| crystal | space group | case | method | remark | result |
|---|---|---|---|---|---|
| Sn2SbTaO6 | Amm2 | - | rev-vdW-DF2 | - | orientationally averaged effective hole mass (harmonic average) 0.661 m₀ |
| SnZnO2 | Aem2 | - | rev-vdW-DF2 | doubtful | orientationally averaged effective hole mass (harmonic average) 1.677 m₀ |
| Ga3AlPAs3 | Cm | under biaxial strain of +1.6% in the (010) plane | GLLB-SC | - | orientationally averaged effective hole mass (harmonic average) 0.182 m₀ |
| LaScO3 (lanthanum scandate) | P21/m | - | GGA-PBE | doubtful | orientationally averaged effective hole mass (harmonic average) 2.346 m₀ |
| KBiHf2O6 | Amm2 | - | GGA-PBEsol | - | orientationally averaged effective hole mass (harmonic average) 1.760 m₀ |
| Ge2ZrTiO6 | Fm-3m | - | rSCAN | doubtful | orientationally averaged effective hole mass (harmonic average) 1.562 m₀ |
| TiSiO4 (titanium orthosilicate) | Cmmm | - | GGA-PBE | - | orientationally averaged effective hole mass (harmonic average) 1.880 m₀; arithmetic mean of the Voigt and Reuss shear moduli 144.5 GPa; Young's modulus E in the Hill approximation 360.0 GPa; Poisson's ratio (Hill) 0.245; aggregate compressional wave velocity V_P 10.18 km/s |
| Hf2ZrSiO8 | I-4m2 | using the Hf2TiSiO8 cell parameters | GGA-PBEsol | - | orientationally averaged effective hole mass (harmonic average) 3.063 m₀ |
| Na3As-type sodium antimonide | - | under biaxial strain of -1.5% in the (0001) plane | r²SCAN | - | orientationally averaged effective hole mass (harmonic average) 0.357 m₀; E_strain 2.594 meV atom⁻¹; average in-plane normal stress (+ tensile, − compressive) -0.985 GPa |
| Hf3ZrS6Se2 | Pm | +1.5% biaxial strain in the (001) plane | optB86b-vdW | - | orientationally averaged effective hole mass (harmonic average) 0.601 m₀ |
| KScSn2O6 | Amm2 | - | r²SCAN | - | orientationally averaged effective hole mass (harmonic average) 1.579 m₀ |
| YScAl2N4 | P4/mmm | - | GGA-PBEsol | - | orientationally averaged effective hole mass (harmonic average) 0.266 m₀ |